First-principles data

With r2SCAN+rVV10, we obtain for a gain peak (mostly the symmetric C-H stretch of CH2 bonded to two C) in the infrared difference spectrum (after less before, reacting groups only, field normal to the surface, 20 cm-1 line width) of the step Ru(chd)(CO)3 → Ru(chd)(CO)2* + CO (chd = 1,3-cyclohexadiene) on α-cristobalite SiO2(101) with a single-silanol density of 4.9 nm⁻² (1.6 nm² surface cell) (remark: not checked against measurements; the product may have lower forms) an infrared intensity gained (per cell, as that of one line of the same height) of 35 km/mol. Calculations on the mean spectrum of 8 random O atoms in amorphous In-Zn oxide (In:Zn = 1:2) (defect-free, quenched sample 1, 1 eV broadening, energy scale calibrated to ZnO's measured peak) with LAK with a full core hole on r2SCAN geometries (remark: not checked against measurements; a learned potential made the glass) yield a peak cross-section of the O K-edge absorption (1st of 2 peaks) of 0.94 Mb and a peak cross-section of the O K-edge absorption (2nd of 2 peaks) of 0.71 Mb. Calculations on the W_Zr defect in m-ZrO2 (charge -1, spin 3/2, about C1 symmetry, nucleus: O with 2 Zr at 2.00 to 2.15 Å and 1 W at 2.03 Å, 2.03 Å from the atom with the most spin) with PBEsol on HSE06 geometries yield an isotropic ¹⁷O hyperfine coupling a of 1.25 MHz, an axial ¹⁷O hyperfine coupling b (A∥ = a + 2b) of 1.48 MHz, a quadrupole coupling eQVzz/h of ¹⁷O of -1.33 MHz and a net spin on the atom (in its Voronoi cell) of 0.107 electrons. With RPBE//r2SCAN+rVV10, we obtain for the etch step (*NH)(*O)SiF2 + HCl(g) → (*NH)SiClF2 + *OH (HCl breaking the Si-O back bond; once the site has reacted with 1 HF) on amorphous Si2N2O with 1.7 × 10¹⁴ NH2/cm², 3.4 × 10¹⁴ OH/cm² and 3.4 × 10¹⁴ NH/cm² (Si centre, initial d(Si–F) = 1.58, 1.60 Å, d(Si–O) = 1.62 Å, d(Si–N) = 1.68 Å, breaking the bond initially 1.62 Å long, 1.18 nm² cell) (remark: r2SCAN+rVV10 missed its lab check on barriers; a higher saddle may lie on the way; its edge-sharing tetrahedra may be unusually reactive; one patch of a glass that a learned potential made; one site of one small amorphous model; the saddle covers only a later part of the step; the saddle covers only part of the step; the surface is metastable, as it has a lower form) a reverse barrier of 1.40 eV. With PBEsol on r2SCAN geometries, we obtain for substitutional indium on an niobium site in a-Ni60Nb40 (mean value over the sites sampled) (remark: not checked against measurements; a learned potential made the glass; only 2 sites gave a value; sites were chosen for an easy hop of the host's atom) a binding energy to a neighbouring Nb vacancy (positive if they attract) of 0.06 eV and a barrier to hop into a neighbouring Nb vacancy of 0.44 eV. Calculations on the recoil ejection of S from the surface of initially bare Mo(110), then modified (added S: 10.7 per nm²) (kick along the outward normal to the S atom, which has 3 S-Mo bonds to the surface and is outermost, 0.84 nm² cell at 0 K, one trajectory after a recoil of 5.605 eV) with r2SCAN molecular dynamics yield a magnetic moment within the S's atomic spheres (at 9.38 fs) of 0.00 μB, a magnetic moment within the S's atomic spheres (at 21.23 fs) of 0.00 μB, a magnetic moment within the S's atomic spheres (at 37.96 fs) of 0.66 μB, a magnetic moment within the S's atomic spheres (at 57.39 fs) of 0.89 μB and a magnetic moment within the S's atomic spheres (at 87.11 fs) of 1.04 μB. Calculations on the reaction Ru(acac)3* + O* → Ru(acac)2* + CH3C(O)2CHC(CH3)O* on Ru(10-15) precovered with 5.9 O per nm² (1.69 nm² cell, acac: acetylacetonate) with RPBE//rev-vdW-DF2 (remark: the layer rearranges into a higher form than its reference, and a lower one may exist; the search may have missed a lower arrangement of the layer; the barrier may be too low, as DFT didn't follow the whole path; DFT didn't follow the whole path) yield an activation barrier from the separately adsorbed reactants of 2.04 eV. Calculations on an O atom (neighbours Ga at 1.84 Å (which has 4 O), Zn at 2.05 Å (4 O), Zn at 2.05 Å (4 O), Zn at 2.09 Å (4 O)) in amorphous Ga-Zn mixed oxide with a molar Ga-to-Zn ratio of 1:2 (defect-free, melt-quenched sample 5, broadened by 1 eV, energy scale aligned to the experimental peak of ZnO) with LAK with a full core hole on r2SCAN geometries (remark: such values missed their lab check; a learned potential made the glass) yield an onset of the O K-edge absorption (where the cross-section reaches 0.25 Mb) of 532.50 eV, a centroid of the O K-edge absorption (over 528 to 548 eV) of 538.38 eV and a peak energy of the O K-edge absorption (the only peak) of 535.8 eV. Calculations on the Se_Si defect in Si-I (neutral charge state) with r2SCAN + T-matrix and Boltzmann transport (remark: this method missed its lab check; rough, as it's largely extrapolated to long waves; rough, as its electronic state depends on the k-points; sensitive to a small gap between the defect's levels) yield a lattice thermal conductivity at 300 K (1e21 defects/cm³) of 23.0 W/(m K). With PBEsol on r2SCAN geometries, we obtain for the Re_Sc defect in ScAl [#221] (remark: not checked against measurements) a solution energy (against bulk Re and bulk Sc) of 1.89 eV. With r²SCAN, we obtain for an O atom (bonded to 3 Ga; 1.93 Å from the defect) at an O vacancy (charge +2; the missing O was bonded to 3 Ga; nearest metals Ga at 1.8 Å, Ga at 2.1 Å, Ga at 2.4 Å, Ga at 2.8 Å and Ga at 3.3 Å) in Ga2O3 with an amorphous structure (remark: not checked against measurements; a learned potential made the glass; the structure isn't a minimum in HSE06; includes a lasting rearrangement of the glass; without the cell's charged background, about 0.2 eV higher per unit of positive charge; with the core hole its sign may differ) an initial-state O 1s binding-energy shift (relative to its element's mean in the defect-free film) of 0.20 eV and an initial-state O 1s binding-energy shift (relative to the same atom without the defect) of 0.16 eV. With r2SCAN+rVV10, we obtain for AlMe2(OiPr) adsorbed on W(110), with half a layer of O in threefold hollows (2×1) (intact molecule, surface coverage 0.88 nm^-2) (remark: at best metastable, as a reacted form is lower in r2SCAN+rVV10) a shortest bond from adsorbate O to surface W of 2.11 Å, a shortest bond from adsorbate Al to surface O of 1.85 Å, a largest change in Al-O bond length on adsorption of 0.174 Å, a largest change in C-O bond length on adsorption of 0.040 Å and a largest change in Al-C bond length on adsorption of 0.015 Å. Calculations on gaseous NH2F (name: fluoroamine) with binary-encounter-Bethe (BEB) theory on G0W0 levels//ωB97X-D3(BJ) (remark: not checked against measurements) yield an electron-impact ionization rate coefficient (Maxwellian electrons, kT = 2 eV) of 3.2e-17 m³/s, an electron-impact ionization rate coefficient (Maxwellian electrons, kT = 3 eV) of 3.5e-16 m³/s, an electron-impact ionization rate coefficient (Maxwellian electrons, kT = 5 eV) of 2.9e-15 m³/s and an electron-impact ionization rate coefficient (Maxwellian electrons, kT = 10 eV) of 1.9e-14 m³/s. Calculations on the Ni_Al defect in wurtzite AlN [#186] (charge -1, spin 1, about Cs symmetry, nucleus: Al with 4 N at 1.89 to 1.90 Å, 4.95 Å from the atom with the most spin) with DD-PBE0 on HSE06 geometries (remark: the isotropic part lacks core polarization) yield an isotropic ²⁷Al hyperfine coupling a of 1.53 MHz and an axial ²⁷Al hyperfine coupling b (A∥ = a + 2b) of 0.33 MHz. With PBEsol on r2SCAN+rVV10 geometries, we obtain for a freestanding Hf0.5Zr0.5O2 membrane with (100) faces and 6 cation layers, derived from the polar oIII polymorph (Pca2_1) (polar along c, Hf and Zr alternating plane by plane, 1×2 supercell, clean, 2 Nd replacing Hf and 1 missing O per 51 Å² cell, dopants placed in the subsurface cation layer of the face that had the lower vacuum level prior to doping) (remark: not checked against measurements; the doped film is only metastable) a solution energy (taking up hexagonal Nd2O3 and giving off monoclinic HfO2) of 0.582 eV per Nd and a change on doping in the vacuum-level step (face with the higher vacuum level before doping minus face with the lower vacuum level before doping) of 0.78 eV. Calculations on the N_i defect in ordered Mg0.5Zn0.5Se [#115] (alloy with ordered site occupancies) with HSE yield a distance from the N atom to its nearest neighbour, Se (charge +1) of 1.72 Å, a distance from the N atom to its nearest neighbour, Se (charge 0) of 1.82 Å and a distance from the N atom to its nearest neighbour, Zn (charge -1) of 1.93 Å. Calculations on a surface Hf atom (bonded to 6 O, and to N of the adsorbate; 3.0 Å below the adsorbate-free surface's top heavy atom) beside the adsorbed product of the step O-H* + ZrCp(NMe2)3 → O-Zr(C5H5)(NMe2)2* + HNMe2 on a-HfO2 functionalized with OH at 6.7 groups/nm² (θ = 0.84 nm⁻²) with PBEsol ΔSCF on r2SCAN+rVV10 geometries (remark: its lab check passed, but had no case like this; one small patch, and a learned potential made the glass; its calibration, in a metal, may not carry over; the product may have lower forms; less sure for a transition metal in a compound) yield a core-level Hf 4f7/2 binding energy (from the vacuum level of the adsorbate-free surface, calibrated to one measured line) of 20.53 eV. With transition-state theory on ωB97M-V//r2SCAN+rVV10, we obtain for the ligand transfer F* + SiBr(CH3)3 → Br* + SiF(CH3)3, which hands Br to a top Li atom (originally bonded to 5 F) on (100) LiF surface (1.18 nm² supercell) (remark: r2SCAN+rVV10 missed its lab check on barriers; the products lie above the transition state) a log10 of the rate constant of crossing the barrier in s⁻¹ (from the adsorbed state, 150 °C) of -3.0, a log10 of the rate constant of crossing the barrier in s⁻¹ (from the adsorbed state, 250 °C) of 0.0 and a log10 of the rate constant of crossing the barrier in s⁻¹ (from the adsorbed state, 350 °C) of 2.0. Calculations on the etch step (*Ge)(*GeF)GeF2 + F(g) → (*Ge)GeF3 + *GeF• (F• breaking the Ge-Ge chain bond; once the site has reacted with 1 F2) on mono-F-terminated Ge(110), one F per top-layer Ge (1.36 nm² supercell) with r2SCAN+rVV10 yield a length of the new Ge-F bond in the product of 1.72 Å. Calculations on the reaction AlI* → Al* + I* on Al-terminated D023-ZrAl3(110) with rev-vdW-DF2 yield a Al-I distance in the transition state (breaking bond) of 3.12 Å, a magnitude of the transition state's imaginary frequency (rigid slab) of 27 cm-1, a net Bader charge on the adsorbate in the transition state of -0.53 e and a zero-point correction to the forward barrier of -0.01 eV. With r²SCAN, we obtain for substitutional Si on the Ga site at the P core of the Lomer edge dislocation in GaP [#216] (Burgers vector 1/2⟨110⟩, line along ⟨110⟩, glide plane (001), core structure: 5/7 ring, one defect per 15.4 Å of line) (remark: this method missed its lab check in Si; includes the potential of a charged line, which depends on the cell; the crystal between the cell's cores is strongly sheared) a binding energy to the dislocation (positive if they attract, charge +1) of 0.27 eV. With LDA on r2SCAN+rVV10 geometries, we obtain for the Pt(111)/w-Al0.86B0.14N(0001)/Pt(111) capacitor in short circuit (8 cation layers thick, ordered alloy with minority cations in zigzag chains, fcc Pt strained to match the film, abrupt interfaces, single domain) (remark: not checked against measurements; an electrode reconstructed) an out-of-plane electric field in the film (negative if it opposes the polarization) of -0.4 MV/cm. With LAK + Landauer transport, we obtain for F at the interface of a Σ13 (431)[-111] symmetric tilt bicrystal of fcc Cu (occupying Cu lattice sites, 1.02 solutes per nm²) (remark: the same calculation in r2SCAN missed its lab check on pure metals' clean boundaries; may not be converged) a specific resistance added to the clean boundary's of 0.091 fΩ m², a specific resistance of 0.238 fΩ m², a mean electron reflection probability of 21.5 % and a Landauer conductance per area of 0.9062 ×10¹⁵ S/m². Calculations on Hf_i in amorphous W39Si23N38 (starting positions at the largest voids, after relaxation, mean over sites) with RPBE on r2SCAN geometries (remark: the same calculation in r2SCAN missed its lab check; a learned potential made the glass; the glass settled further at some sites; other atoms move most in some hops; some hops don't start from their lowest state; single hops understate the barrier to diffusion) yield a barrier of the easiest single hop of 1.77 eV.